Computed values

Crystal; Symmetry; System; Functional; Result
β-Ge3N4; P63/m; -; TM; calculated direct band gap 2.442 eV
Sc₃NO₃; #11; (010) facet, 4.7 Å slab; HSE12; VBM depth below vacuum 5.91 eV